First-principles data

An ultrathin sheet of ordered InSe0.75S0.25 in Cm, no. 8 (2 layers) was studied in PBE+D3(BJ) (remark: doubtful), where its ionization potential equals 5.82 eV.

Within LDA, the scheelite hafnium germanate (001) surface (7.8 Å film) is found to have an ionization potential of 7.75 eV.

Within RPBE, the InGa2As3 (100) surface in I-4m2, no. 119 (8.3 Å film) is found to have an ionization potential of 4.70 eV.

An ultrathin sheet of PtSnMoSe6 in R3, no. 146 (1 layer) was studied in rev-vdW-DF2 (remark: doubtful), where its ionization potential equals 5.39 eV.

the scheelite lanthanum orthoniobate (001) surface (8.8 Å film) was studied in LDA, where its ionization potential equals 7.22 eV.

Within r2SCAN, the ordered Si0.5Ge0.25Sn0.25 (11-20) surface in P3m1, no. 156 (4.1 Å film, hydrogen-capped) is found to have an ionization potential of 5.61 eV.

the GeSiN2O (010) surface in Cm, no. 8 (4.5 Å film) was studied in HSE03, where its ionization potential equals 6.92 eV.

the sodium orthothiostannate (001) surface in P-42_1c, no. 114 (10.4 Å film) was studied in r2SCAN, where its ionization potential equals 6.17 eV.